F-43m phase of SiGe with N-for-Ge substitution at 6.25% of the Ge positions (doping level 1.5×10²¹ cm⁻³), ordered alloy, periodic array of neutral dopants, at the undoped r2SCAN lattice, site symmetry 3m, no spin-orbit coupling by TASK on r2SCAN geometries (remark: not checked against measurements; another form is close in energy, and other methods may prefer it) → theoretical mean height above the valence band edge of the minority-spin impurity band in the forbidden gap 1.11 eV, theoretical lowest energy of the in-gap impurity band in the minority-spin channel with respect to the valence band edge 0.67 eV, theoretical in-gap IB maximum, E_max − Ev (minority spin) 1.31 eV, occupied fraction of the minority-spin impurity band in the gap 0.0 %, in-gap IB weight on N (minority spin, ↓) 11 %, projection of the spin-down (minority) in-gap impurity band onto the atoms adjacent to N 32 %
F-43m SiGe containing 8.7×10²⁰ cm⁻³ of N_Ge defects (3.7% of Ge sites), ordered alloy, periodic array of neutral dopants, at the undoped r2SCAN lattice, site symmetry 3m, no spin-orbit coupling by HSE06 on r2SCAN geometries (remark: not checked against measurements; another form is close in energy, and other methods may prefer it) → theoretical mean height above the valence band edge of the minority-spin impurity band in the forbidden gap 0.87 eV, theoretical lowest energy of the in-gap impurity band in the minority-spin channel with respect to the valence band edge 0.23 eV, theoretical in-gap IB maximum, E_max − Ev (minority spin) 1.18 eV, occupied fraction of the minority-spin impurity band in the gap 1 %, in-gap IB weight on N (minority spin, ↓) 8 %, projection of the spin-down (minority) in-gap impurity band onto the atoms adjacent to N 29 %
P63mc phase of GaN incorporating 2.7×10²¹ Cd atoms per cm³ in place of 6.25% of its Ga atoms, periodic array of neutral dopants, at the undoped r2SCAN lattice, no spin-orbit coupling by LAK on r2SCAN geometries (remark: not checked against measurements; its carriers are neither clearly free nor bound; the valence band edge is ill-defined) → theoretical mean height above the valence band edge of the minority-spin impurity band in the forbidden gap 0.37 eV, theoretical lowest energy of the in-gap impurity band in the minority-spin channel with respect to the valence band edge -0.01 eV, theoretical in-gap IB maximum, E_max − Ev (minority spin) 0.64 eV, occupied fraction of the minority-spin impurity band in the gap 18 %, in-gap IB weight on Cd (minority spin, ↓) 16 %, projection of the spin-down (minority) in-gap impurity band onto the atoms adjacent to Cd 64 %
F-43m phase of InP with C-for-In substitution at 6.25% of the In positions (doping level 1.2×10²¹ cm⁻³), periodic array of neutral dopants, at the undoped r2SCAN+rVV10 lattice, site symmetry 3m, no spin-orbit coupling by LAK on r2SCAN geometries (remark: not checked against measurements; another form is close in energy, and other methods may prefer it; the valence band edge is ill-defined) → theoretical mean height above the valence band edge of the minority-spin impurity band in the forbidden gap 1.42 eV, theoretical lowest energy of the in-gap impurity band in the minority-spin channel with respect to the valence band edge 1.08 eV, theoretical in-gap IB maximum, E_max − Ev (minority spin) 1.49 eV, occupied fraction of the minority-spin impurity band in the gap 0.0 %, in-gap IB weight on C (minority spin, ↓) 26 %, projection of the spin-down (minority) in-gap impurity band onto the atoms adjacent to C 16 %
3C-SiC (F-43m) containing 3.0×10²¹ cm⁻³ of substitutional Al_C (6.25% of the C sublattice), periodic array of neutral dopants, at the undoped r2SCAN lattice, no spin-orbit coupling by HSE06 on r2SCAN geometries (remark: not checked against measurements; the valence band edge is ill-defined) → theoretical mean height above the valence band edge of the minority-spin impurity band in the forbidden gap 1.45 eV, theoretical lowest energy of the in-gap impurity band in the minority-spin channel with respect to the valence band edge 1.00 eV, theoretical in-gap IB maximum, E_max − Ev (minority spin) 1.96 eV, occupied fraction of the minority-spin impurity band in the gap 67 %, in-gap IB weight on Al (minority spin, ↓) 21 %, projection of the spin-down (minority) in-gap impurity band onto the atoms adjacent to Al 32 %
Cd-doped GaN (P63mc, 1.39% of Ga sites substituted, 6.1×10²⁰ cm⁻³), periodic array of neutral dopants, at the undoped r2SCAN lattice, no spin-orbit coupling by TASK on r2SCAN geometries (remark: not checked against measurements; its carriers are neither clearly free nor bound; the valence band edge is ill-defined) → theoretical mean height above the valence band edge of the minority-spin impurity band in the forbidden gap 0.07 eV, theoretical lowest energy of the in-gap impurity band in the minority-spin channel with respect to the valence band edge 0.00 eV, theoretical in-gap IB maximum, E_max − Ev (minority spin) 0.15 eV, occupied fraction of the minority-spin impurity band in the gap 42 %, in-gap IB weight on Cd (minority spin, ↓) 8 %, projection of the spin-down (minority) in-gap impurity band onto the atoms adjacent to Cd 31 %